Relaxed structures from a DFT study of an O vacancy near the interface of monoclinic ZrO2(001) on amorphous SiO2

They can include metastable forms and reference structures, such as a clean host or a free molecule. Learned potentials proposed many of the starting structures, and made any amorphous part.

A periodic cell (O177Si39Zr50, charge -1, net moment 1 μB), relaxed in HSE06:
266
Lattice="11.5549 0 0 0.1303 11.6515 0 0 0 26.6745" pbc="T T T"
O 8.023 9.042 0.024
O 0.551 4.142 0.112
O 2.914 8.709 0.11
O 3.433 11.429 0.069
O 10.573 1.888 0.154
O 1.184 6.804 0.234
O 6.233 4.17 0.349
O 0.573 9.352 0.467
O 7.488 0.308 0.65
O 2.8 2.313 0.559
O 9.727 5.312 0.636
Zr 5.752 11.476 0.672
O 5.53 7.058 0.798
Zr 3.622 6.839 1.01
Zr 10.014 8.996 0.972
Zr 0.794 2.272 1.263
Zr 7.854 4.514 1.273
Zr 9.196 0.773 1.425
Zr 4.795 3.224 1.43
Zr 0.137 5.644 1.633
Zr 7.003 8.017 1.617
Zr 2.416 10.19 1.55
O 1.196 0.322 1.795
O 3.691 4.94 1.81
O 8.381 2.704 1.867
O 5.976 9.796 1.865
O 10.791 7.422 2.096
O 5.506 1.472 2.394
O 7.826 6.176 2.543
O 10.193 10.8 2.456
O 0.923 3.814 2.595
O 3.32 8.447 2.581
O 10.923 1.763 2.784
O 8.693 8.731 2.795
O 3.925 11.043 2.757
O 6.356 4.038 2.875
O 1.751 6.317 2.861
O 8.182 0.559 3.313
O 3.567 2.872 3.274
O 10.449 5.172 3.321
O 1.268 9.822 3.281
O 5.96 7.633 3.478
Zr 7.218 2.316 3.724
Zr 2.665 4.655 3.74
Zr 4.929 9.406 3.715
Zr 0.344 11.649 3.676
Zr 9.595 7.031 3.757
Zr 4.013 1.052 4.029
Zr 1.801 8.008 4.141
Zr 8.759 10.397 4.112
Zr 10.96 3.385 4.195
Zr 6.388 5.755 4.185
O 1.964 0.779 4.438
O 4.38 5.426 4.523
O 6.735 10.1 4.494
O 8.946 3.055 4.561
O 11.347 7.606 4.635
O 5.897 1.325 5.062
O 10.634 10.646 5.085
O 1.316 3.664 5.152
O 8.285 5.981 5.177
O 3.677 8.315 5.168
O 11.265 1.466 5.384
O 6.683 3.792 5.439
O 9.066 8.437 5.437
O 4.443 10.788 5.352
O 2.111 6.111 5.463
O 3.628 2.06 5.934
O 1.391 9.058 5.942
O 10.591 4.412 6.02
O 8.356 11.41 5.959
O 6.015 6.671 6.08
Zr 1.622 1.738 6.315
Zr 6.347 11.045 6.311
Zr 8.558 4.084 6.39
Zr 3.979 6.404 6.406
Zr 10.966 8.677 6.39
Zr 9.988 0.415 6.734
Zr 5.36 2.765 6.733
Zr 3.152 9.729 6.746
Zr 0.79 5.097 6.819
Zr 7.775 7.402 6.821
O 2.182 11.533 7.08
O 9.068 2.254 7.192
O 4.422 4.57 7.188
O 6.803 9.2 7.151
O 11.432 6.905 7.297
O 6.253 1.067 7.689
O 10.965 10.371 7.681
O 1.664 3.388 7.759
O 8.64 5.71 7.824
O 4.037 8.036 7.792
O 0.131 1.287 8
O 7.104 3.65 8.042
O 4.849 10.602 7.96
O 2.495 5.958 8.087
O 9.459 8.248 8.1
O 2.026 9.371 8.531
O 8.888 0.08 8.558
O 4.311 2.449 8.577
O 11.246 4.74 8.679
O 6.713 7.087 8.729
Zr 7.989 1.889 8.942
Zr 1.116 11.198 8.915
Zr 3.357 4.24 9.013
Zr 5.729 8.881 8.972
Zr 10.328 6.562 9.125
Zr 4.748 0.605 9.306
Zr 0.167 2.916 9.412
Zr 9.458 9.925 9.381
Zr 7.168 5.25 9.466
Zr 2.516 7.623 9.471
O 2.742 0.242 9.71
O 7.469 9.593 9.786
O 9.725 2.438 9.942
O 5.154 4.928 9.915
O 0.545 7.166 9.97
O 11.333 10.218 10.235
O 6.634 0.85 10.29
O 2.029 3.2 10.354
O 4.44 7.803 10.424
O 9.018 5.414 10.456
O 0.488 0.983 10.606
O 7.41 3.311 10.577
O 5.203 10.299 10.555
O 2.868 5.625 10.678
O 9.789 7.947 10.812
O 4.359 1.629 11.106
O 2.123 8.924 11.14
O 9.04 11.041 11.186
O 11.341 3.904 11.308
Zr 2.349 1.209 11.572
Zr 9.292 3.658 11.639
O 6.755 6.192 11.597
Zr 4.754 5.971 11.664
Zr 7.128 10.533 11.654
Zr 6.179 2.218 11.82
Zr 0.117 8.317 11.759
Zr 3.869 9.544 11.92
Zr 10.837 11.627 11.878
Zr 1.573 4.624 12.069
O 7.611 8.836 12.446
O 3.053 11.232 12.384
O 5.042 3.87 12.541
Zr 8.483 7.098 12.466
O 1.476 6.936 12.604
O 11.091 9.917 12.74
O 7.245 0.687 12.929
O 9.695 1.637 12.89
O 2.574 2.911 12.905
O 4.01 7.798 13.049
O 7.677 3.089 13.085
O 5.498 10.607 13.131
O 0.684 0.619 13.223
O 9.442 4.97 13.159
O 3.317 5.46 13.308
O 10.574 7.115 13.267
Si 4.036 3.114 13.586
Si 2.731 6.946 13.616
O 4.795 1.603 13.655
Si 8.289 1.715 13.697
O 0.489 4.833 13.69
Si 10.683 5.618 13.995
Si 5.05 0.054 14.271
O 1.587 9.872 14.314
O 8.161 7.006 14.463
Si 0.816 11.334 14.525
O 3.96 3.58 15.088
O 2.296 7.454 15.098
O 10.87 11.064 15.124
O 3.93 11.16 15.099
O 8.193 1.694 15.324
O 6.137 0.245 15.44
O 10.521 5.395 15.6
Si 1.632 8.851 15.585
O 9.077 9.155 15.687
O 1.497 0.341 15.787
Si 8.341 7.708 15.887
O 0.103 8.728 16.077
Si 10.463 9.841 16.114
Si 6.889 1.383 16.287
Si 2.921 11.18 16.338
O 5.988 2.727 16.525
Si 4.597 3.58 16.556
O 6.899 7.906 16.57
O 2.523 9.637 16.698
O 4.751 5.139 16.933
Si 10.387 5.861 17.14
O 9.168 6.913 17.061
O 3.478 2.92 17.506
O 3.405 0.276 17.617
O 0.213 6.556 17.62
O 10.342 10.432 17.596
O 7.216 0.752 17.738
O 4.659 7.721 17.74
Si 6.154 8.359 17.911
O 6.352 9.955 18.005
Si 4.242 6.181 18.069
O 10.134 4.71 18.298
O 2.663 6.082 18.32
Si 3.062 1.655 18.402
O 1.494 1.663 18.755
Si 7.071 11.177 18.789
Si 1.201 6.437 18.886
Si 10.13 10.72 19.156
O 6.698 7.758 19.326
O 5.039 5.716 19.39
O 8.526 10.812 19.425
O 10.778 0.43 19.531
O 3.988 1.73 19.705
O 1.25 7.819 19.702
Si 10.798 4.422 19.784
O 0.621 5.276 19.85
Si 0.381 1.481 19.922
O 10.811 9.535 20.027
O 6.011 11.535 19.953
O 11.169 2.884 20.064
Si 6.189 6.497 20.203
O 7.436 5.526 20.46
O 1.815 10.213 20.526
Si 0.695 9.031 20.587
Si 4.828 0.825 20.737
O 9.832 4.848 21.011
O 1.178 0.993 21.267
O 3.682 0.008 21.583
O 5.787 1.806 21.572
O 5.504 6.904 21.619
Si 2.21 11.33 21.65
Si 8.378 5.029 21.676
O 5.286 4.303 22.128
O 0.521 8.604 22.141
O 7.774 3.598 22.219
Si 6.256 3.055 22.464
Si 5.092 5.799 22.733
O 8.371 6.173 22.838
O 1.752 10.694 23.089
O 3.583 5.895 23.239
Si 0.77 9.434 23.512
O 6.053 2.509 23.978
O 6.069 5.97 24.005
Si 7.503 6.686 24.139
O 10.919 9.942 24.103
O 7.267 8.284 24.269
O 10.259 0.76 24.424
O 1.659 4.784 24.471
O 8.41 10.574 24.497
O 11.226 3.145 24.556
O 3.528 1.472 24.665
Si 3.191 5.219 24.669
O 1.368 8.464 24.656
Si 9.924 10.924 24.906
Si 4.801 2.468 24.984
O 4.122 3.926 25.003
O 10.791 5.734 25.024
Si 0.267 4.52 25.21
Si 11.164 1.734 25.302
Si 7.38 9.576 25.275
O 8.225 6.157 25.485
O 1.123 1.201 25.737
O 6.035 10.358 25.686
O 3.462 6.243 25.834
Si 2.76 1.137 26.06
Si 9.753 6.515 26.096
Si 1.423 8.273 26.265
O 5.227 1.863 26.439
O 10.032 10.896 26.518

A periodic cell (O177Si39Zr50, charge -2), relaxed in HSE06:
266
Lattice="11.5549 0 0 0.1303 11.6515 0 0 0 26.6745" pbc="T T T"
O 0.573 4.146 0.111
O 2.939 8.707 0.093
O 3.414 11.427 0.057
O 10.564 1.908 0.159
O 6.221 4.161 0.348
O 1.221 6.803 0.25
O 0.603 9.364 0.477
O 7.481 0.332 0.633
O 2.794 2.315 0.554
O 9.729 5.264 0.68
Zr 5.756 11.459 0.655
O 5.573 7.018 0.778
Zr 3.674 6.846 0.985
Zr 9.966 8.938 0.951
Zr 0.789 2.282 1.263
Zr 7.844 4.521 1.283
Zr 9.193 0.77 1.42
Zr 4.79 3.223 1.43
Zr 2.405 10.183 1.533
Zr 0.147 5.654 1.632
Zr 7.087 7.985 1.568
O 1.196 0.331 1.795
O 3.687 4.947 1.812
O 5.994 9.802 1.841
O 8.37 2.704 1.877
O 10.831 7.425 2.117
O 5.501 1.471 2.394
O 10.203 10.832 2.48
O 0.926 3.812 2.6
O 7.825 6.128 2.609
O 3.32 8.438 2.564
O 3.927 11.039 2.745
O 10.919 1.773 2.785
O 8.684 8.748 2.821
O 6.333 4.029 2.879
O 1.742 6.307 2.894
O 8.16 0.554 3.304
O 3.556 2.863 3.273
O 10.463 5.173 3.346
O 1.277 9.825 3.287
O 5.959 7.615 3.47
Zr 7.211 2.313 3.712
Zr 2.665 4.651 3.737
Zr 9.589 7.03 3.726
Zr 4.954 9.388 3.671
Zr 0.334 11.644 3.661
Zr 4.011 1.039 4.013
Zr 1.796 8.007 4.129
Zr 8.768 10.402 4.104
Zr 10.957 3.387 4.189
Zr 6.384 5.756 4.187
O 1.964 0.778 4.44
O 4.374 5.418 4.536
O 6.739 10.096 4.495
O 8.942 3.053 4.566
O 11.344 7.61 4.642
O 5.891 1.315 5.063
O 10.638 10.636 5.099
O 1.313 3.657 5.158
O 8.287 5.973 5.204
O 3.675 8.303 5.16
O 4.442 10.775 5.341
O 11.261 1.457 5.385
O 6.679 3.781 5.444
O 9.062 8.432 5.444
O 2.105 6.103 5.48
O 3.627 2.057 5.937
O 1.394 9.054 5.947
O 10.591 4.4 6.036
O 8.356 11.415 5.962
O 6.014 6.673 6.09
Zr 1.622 1.733 6.301
Zr 6.344 11.042 6.292
Zr 8.557 4.085 6.381
Zr 3.977 6.404 6.398
Zr 10.964 8.673 6.378
Zr 9.989 0.41 6.729
Zr 5.357 2.76 6.724
Zr 3.156 9.724 6.725
Zr 0.789 5.093 6.814
Zr 7.781 7.397 6.814
O 2.182 11.527 7.081
O 9.07 2.251 7.199
O 4.421 4.566 7.195
O 6.804 9.198 7.155
O 11.429 6.899 7.304
O 6.255 1.069 7.691
O 10.966 10.37 7.69
O 1.666 3.389 7.765
O 8.645 5.708 7.841
O 4.039 8.039 7.791
O 0.133 1.286 8.002
O 7.105 3.652 8.045
O 4.851 10.604 7.956
O 2.497 5.961 8.096
O 9.46 8.247 8.106
O 2.029 9.368 8.532
O 8.889 0.077 8.564
O 4.31 2.444 8.581
O 11.247 4.738 8.693
O 6.711 7.084 8.738
Zr 7.99 1.887 8.933
Zr 1.119 11.191 8.905
Zr 3.356 4.236 9.005
Zr 5.732 8.88 8.959
Zr 10.331 6.56 9.119
Zr 4.753 0.601 9.297
Zr 0.17 2.911 9.406
Zr 9.462 9.924 9.374
Zr 7.172 5.248 9.461
Zr 2.516 7.624 9.46
O 2.746 0.235 9.713
O 7.473 9.589 9.789
O 9.728 2.435 9.949
O 5.156 4.927 9.919
O 0.547 7.17 9.972
O 11.335 10.21 10.241
O 6.637 0.843 10.292
O 2.028 3.191 10.358
O 4.435 7.797 10.426
O 9.015 5.417 10.474
O 0.49 0.977 10.606
O 7.411 3.307 10.577
O 5.205 10.293 10.553
O 2.866 5.615 10.681
O 9.79 7.942 10.821
O 4.363 1.625 11.108
O 2.122 8.929 11.142
O 9.043 11.037 11.19
O 11.344 3.901 11.315
Zr 2.353 1.204 11.563
Zr 9.295 3.659 11.635
O 6.754 6.194 11.607
Zr 7.132 10.526 11.649
Zr 4.754 5.973 11.656
Zr 6.183 2.214 11.814
Zr 0.12 8.319 11.755
Zr 3.867 9.543 11.913
Zr 10.839 11.622 11.873
Zr 1.576 4.617 12.063
O 3.06 11.233 12.395
O 5.046 3.864 12.543
Zr 8.489 7.091 12.454
O 7.62 8.832 12.451
O 1.478 6.94 12.605
O 11.098 9.918 12.748
O 7.244 0.682 12.932
O 9.698 1.628 12.898
O 2.576 2.905 12.905
O 7.68 3.085 13.085
O 4.009 7.808 13.056
O 5.504 10.598 13.133
O 0.684 0.618 13.225
O 9.451 4.96 13.169
O 3.322 5.463 13.308
O 10.578 7.111 13.271
Si 4.039 3.106 13.581
Si 2.734 6.947 13.613
O 4.797 1.596 13.66
Si 8.289 1.711 13.694
O 0.501 4.834 13.696
Si 10.692 5.615 13.996
Si 5.051 0.047 14.268
O 1.589 9.868 14.317
O 8.166 6.998 14.464
Si 0.816 11.329 14.52
O 3.957 3.572 15.085
O 2.298 7.449 15.101
O 10.873 11.061 15.132
O 3.936 11.151 15.103
O 8.19 1.693 15.324
O 6.136 0.24 15.442
O 10.533 5.395 15.606
Si 1.634 8.845 15.585
O 9.08 9.151 15.693
O 1.498 0.337 15.784
Si 8.344 7.702 15.883
O 0.105 8.722 16.08
Si 10.467 9.835 16.117
Si 6.888 1.38 16.283
Si 2.921 11.175 16.335
O 5.985 2.724 16.527
Si 4.593 3.577 16.551
O 6.902 7.904 16.57
O 2.522 9.634 16.701
O 4.741 5.138 16.925
Si 10.391 5.86 17.143
O 9.169 6.909 17.064
O 3.474 2.918 17.503
O 3.402 0.273 17.617
O 0.213 6.56 17.632
O 10.347 10.424 17.601
O 7.218 0.75 17.736
O 4.663 7.719 17.738
Si 6.159 8.356 17.91
O 6.357 9.952 18.007
Si 4.244 6.179 18.067
O 10.139 4.709 18.302
O 2.665 6.086 18.327
Si 3.062 1.652 18.4
O 1.495 1.665 18.756
Si 7.074 11.177 18.788
Si 1.203 6.439 18.896
Si 10.134 10.718 19.16
O 6.702 7.753 19.323
O 5.05 5.707 19.378
O 8.529 10.813 19.424
O 10.782 0.429 19.529
O 3.992 1.73 19.699
O 1.251 7.818 19.715
Si 10.798 4.422 19.792
Si 0.384 1.48 19.926
O 0.624 5.273 19.855
O 10.815 9.535 20.033
O 6.014 11.538 19.951
O 11.171 2.882 20.067
Si 6.191 6.493 20.202
O 7.44 5.526 20.461
O 1.819 10.216 20.527
Si 0.698 9.034 20.601
Si 4.833 0.83 20.736
O 9.83 4.848 21.015
O 1.183 0.992 21.268
O 3.687 0.011 21.578
O 5.791 1.816 21.562
O 5.492 6.908 21.605
Si 8.376 5.034 21.687
Si 2.217 11.329 21.656
O 5.288 4.314 22.117
O 7.773 3.601 22.223
O 0.525 8.612 22.151
Si 6.251 3.064 22.467
Si 5.083 5.807 22.731
O 8.366 6.18 22.838
O 1.769 10.691 23.091
O 3.567 5.896 23.214
Si 0.773 9.441 23.528
O 6.034 2.516 23.973
O 6.062 5.988 23.994
Si 7.502 6.698 24.149
O 10.93 9.979 24.095
O 7.269 8.3 24.249
O 10.252 0.786 24.427
O 1.617 4.839 24.459
O 8.418 10.6 24.46
O 11.2 3.184 24.567
O 3.512 1.466 24.655
Si 3.161 5.23 24.651
O 1.368 8.466 24.663
Si 9.923 10.944 24.913
Si 4.777 2.471 24.979
O 4.082 3.922 24.96
O 10.757 5.78 25.109
Si 0.235 4.565 25.231
Si 7.374 9.613 25.239
Si 11.15 1.766 25.305
O 8.203 6.15 25.49
O 6.022 10.401 25.623
O 1.111 1.224 25.727
O 3.48 6.246 25.808
Si 2.747 1.139 26.057
Si 9.682 6.553 26.21
Si 1.432 8.273 26.278
O 5.205 1.871 26.43
O 10.027 10.913 26.52
O 8.003 9.114 26.66
